Simulation summary

We ran r2SCAN+rVV10 on the neutral point defect V_Pd (site 1 of 2) in Pd2Te2SeS in P21 (relative to the pure elements, supercell of 24 atoms) and found that its defect formation energy is 1.57 eV.
When a neutral F vacancy (site 3 of 3) in CsHPtF6 in C2 (36-atom cell, from the pure elements) is calculated with HSE06 (remark: doubtful: it includes the strain energy of another functional's geometry), the defect formation energy is 2.27 eV.